Calculated properties

Crystal  Space group  Method  Result
tetragonal BO4Re  No. 141  HSE06  Young's modulus calculated with HSE06 316 GPa; HSE06 shear modulus G 120 GPa; bulk modulus B 282 GPa
triclinic O20VZr9  No. 1  HSE06  Young's modulus calculated with HSE06 174 GPa; HSE06 shear modulus G 66 GPa; bulk modulus B 153 GPa
triclinic Al6O12W  No. 2  HSE06  Young's modulus calculated with HSE06 351 GPa; HSE06 shear modulus G 141 GPa; bulk modulus B 227 GPa
cubic Al3N8P3  No. 212  HSE06  Young's modulus calculated with HSE06 525 GPa; shear modulus of elasticity 218.4 GPa; bulk modulus B 294 GPa
tetragonal MnO6Ti2  No. 141  HSE06  Young's modulus calculated with HSE06 184 GPa; HSE06 shear modulus G 68 GPa; K_HSE06 205 GPa; specific modulus of elasticity 44.1 GPa cm³/g
tetragonal BaNaO6ReTa  No. 131  HSE06  Young's modulus calculated with HSE06 291 GPa; HSE06 shear modulus G 115 GPa; bulk modulus B 204 GPa
NaMn3AlO8  R-3m  HSE06  Young's modulus calculated with HSE06 232 GPa; HSE06 shear modulus G 95 GPa; K_HSE06 135 GPa; specific modulus of elasticity 55.0 GPa cm³/g
orthorhombic Be3MgO4  No. 33  HSE06  Young's modulus calculated with HSE06 296 GPa; HSE06 shear modulus G 119 GPa; K_HSE06 194 GPa; specific modulus of elasticity 96.1 GPa cm³/g
Al6TaV3O16  P1  HSE06  Young's modulus calculated with HSE06 234 GPa; HSE06 shear modulus G 91 GPa; bulk modulus B 183 GPa
rhombohedral AlLu2N9Sc6  No. 148  HSE06  Young's modulus calculated with HSE06 383 GPa; shear modulus of elasticity 160 GPa; K_HSE06 210 GPa